Computed values

Zn2CuGaS4 in I-42m by HSE12s -> calculated electronic band gap 2.9 eV
AcFBrI in R3m, rhombohedral by TASK -> calculated electronic band gap 5.3 eV
ordered Ta0.5Nb0.5Te4 in P422, tetragonal by GGA-PBEsol -> calculated electronic band gap 0.0 eV
NbRhAs2 in Pnma, orthorhombic by r²SCAN+SOC -> calculated electronic band gap 0.0 eV
Rh4PtAl5 in P4/mmm, tetragonal, (110) surface plane, film 6.2 angstroms in thickness by HISS -> calculated electronic band gap 0.0 eV
Pt4AuCu in P4/mmm, tetragonal, (110) surface plane, film 5.9 angstroms in thickness by r²SCAN -> calculated electronic band gap 0.0 eV
LaBiO3 in R-3 by GGA-PBEsol -> calculated electronic band gap 2.7 eV
wurtzite AlAs by HSE06@PBE -> calculated electronic band gap 2.4 eV [measured: AlAs (zincblende, F-43m): band gap = 2.15 eV (300 K, indirect)]
NiAuSn6 in R-3, rhombohedral by HSE -> calculated electronic band gap 0.0 eV
CaTaGe in P4/nmm, tetragonal by HSE -> calculated electronic band gap 0.0 eV
Cs2YbCl4 in I4/mmm, tetragonal, (100) surface plane, film 5.3 angstroms in thickness by r²SCAN -> calculated electronic band gap 0.8 eV
SnAs in I4mm, tetragonal, (100) surface plane, film 9.9 angstroms in thickness by r²SCAN -> calculated electronic band gap 0.0 eV
Mn2Ge in P6_3/mmc, hexagonal by HISS -> calculated electronic band gap 0.0 eV
ordered ZnS0.5Te0.5 in R3m, rhombohedral, (11-20) surface plane, film 6.1 angstroms in thickness by HSE06@PBE -> calculated electronic band gap 2.7 eV [measured: bulk ZnS0.5Te0.5 (alloy): band gap = 2.36 eV]
InRhO3 perovskite, (100) surface plane, film 8.1 angstroms in thickness by HSE -> calculated electronic band gap 1.7 eV
Ti2RuRh in Fm-3m, cubic, (110) surface plane, film 10.8 angstroms in thickness by WC -> calculated electronic band gap 0.0 eV
β-CuCNS in R3m, rhombohedral by HSE -> calculated electronic band gap 3.5 eV [measured: optical gap = 3.6 eV (β, p-type, absorption edge at 345 nm, diffuse reflectance)]
HfCo2P2 in P-3m1, trigonal, (10-11) surface plane, film 13.9 angstroms in thickness by PBEsol+DMFT -> calculated electronic band gap 0.0 eV
RhPoBr in C2/m, sheet, 3 layers by HSE12 -> calculated electronic band gap 1.8 eV
Cr8BC3 in C2 by PBEsol+DMFT -> calculated electronic band gap 0.0 eV
Pd2TeSe6 in P-31m, (11-20) surface, 10.1 Å film by r²SCAN -> calculated electronic band gap 0.2 eV
CaMgAgAu4 in I-4m2, tetragonal by r²SCAN -> calculated electronic band gap 0.0 eV
W3Mo in P4/nmm, (100) surface, 9.4 Å film by BEEF-vdW -> calculated electronic band gap 0.0 eV
Cu2InSn in Pmmn, orthorhombic, (100) surface plane, film 8.1 angstroms in thickness by r²SCAN+D3(BJ) -> calculated electronic band gap 0.0 eV